First-principles data

Task: estimate the r2SCAN meta-GGA result for a neutral calcium vacancy (V_Ca) (next to 12 Al and 4 Cu) in Ca2CuAl7 (space group P4mm, #99) (relative to the pure elements, supercell of 40 atoms).
Answer: formation energy E_f 3.14 eV

Q: What does SevenNet-l3i5 (machine-learned potential) give for a neutral fluorine vacancy (V_F) (site 3 of 4) in a sheet of BaPbSn2F8 (relative to the pure elements, supercell of 24 atoms)?
A: The formation energy E_f is 4.15 eV.

Task: estimate the DFT (PBE) result for a neutral zirconium vacancy (V_Zr) in a sheet of ZrS2 (Zr-rich case, periodic cell with 36 atoms) (remark: doubtful: it includes the strain energy of another functional's geometry).
Answer: formation energy E_f 6.96 eV

Task: estimate the MACE-MPA-0 (machine-learned potential) result for a neutral Mo vacancy in a sheet of MoReS4 (36-atom cell, from the pure elements).
Answer: formation energy E_f 4.30 eV

Task: estimate the MACE-MPA-0 (machine-learned potential) result for a neutral molybdenum vacancy (V_Mo) (next to 3 S and 3 Se) in a sheet of Mo3S4Se2 (relative to the pure elements, supercell of 27 atoms).
Answer: formation energy E_f 4.57 eV

Q: What does rev-vdW-DF2 give for a neutral W-on-Te antisite (next to 3 W) in MoWTe4 (space group P-6m2) (24-atom cell, from the pure elements)?
A: The formation energy E_f is 4.37 eV.

Task: estimate the PET-OMat-S (machine-learned potential) result for the neutral hydrogen interstitial (H_i) in ScAlCTe (space group R3m, #160) (relative to the pure elements, supercell of 28 atoms).
Answer: formation energy E_f -0.54 eV

Task: estimate the PET-MAD-S 1.6+D3(BJ) (machine-learned potential) result for a neutral sulfur vacancy (V_S) in GaS (space group R-3m, #166) (S-rich case, periodic cell with 28 atoms).
Answer: formation energy E_f 3.51 eV

Q: What does PET-OMAD-S (machine-learned potential) give for neutral antisite tellurium on the selenium sublattice (Te_Se) in ordered CdSe0.5Te0.5 (space group P3m1, #156) (relative to the pure elements, supercell of 36 atoms)?
A: The formation energy E_f is 0.33 eV.

Task: estimate the DFT (PBEsol) result for a neutral oxygen vacancy (V_O) (next to 1 Ti) in tetragonal BaTiO3 (relative to the pure elements, supercell of 30 atoms).
Answer: formation energy E_f 5.19 eV

Q: What does PBE+D3(BJ) give for neutral antisite titanium on the tin sublattice (Ti_Sn) in TiSnTe4 (space group P2/m, #10) (relative to the pure elements, supercell of 24 atoms)?
A: The formation energy E_f is -1.40 eV.

Task: estimate the DFT (PBEsol) result for the neutral hydrogen interstitial (H_i) in CaF2 (space group Fm-3m, #225) (Ca-rich case, periodic cell with 24 atoms).
Answer: formation energy E_f 2.50 eV